Simulation summary

DFT (r2SCAN) gives Fe3Pt5Al (space group C2) a volume of 14.3 Å³ per atom.